Formula	Space group	System	Theory	Remark	Initial-state EB(defective) − EB(pristine) for In 3d, averaged over 2 atoms 2.6 Å from the defect center [eV]	Initial-state chemical shift of the indium 3d binding energy for one atom 2.9 Å from the centre of the defect, referenced to the perfect lattice [eV]	Initial-state chemical shift of the indium 3d binding energy for one atom 3.4 Å from the centre of the defect, referenced to the perfect lattice [eV]	Initial-state chemical shift of the indium 3d binding energy for one atom 3.5 Å from the centre of the defect, referenced to the perfect lattice [eV]	Initial-state chemical shift of the indium 3d binding energy for one atom 4.1 Å from the centre of the defect, referenced to the perfect lattice [eV]
bixbyite In2O3	Ia-3	Ge on In's site next to N on O's site, charge 0, on the In site with 6 O at 2.18 Å	r2SCAN	such values missed their lab check, which had only other elements	-0.12	-0.16	0.08	0.09	0.15